With PET-MAD-S 1.6 (machine-learned potential), we obtain for a neutral N vacancy (site 2 of 2) in Sc2N (space group R-3m) (24-atom cell, N-rich) a defect formation enthalpy ΔHf of 4.7 eV.
With PBEsol, we obtain for a neutral Mg-on-Sc antisite in Mg2Sc6N (space group Fm-3m) (36-atom cell, from the pure elements) a defect formation enthalpy ΔHf of 0.4 eV.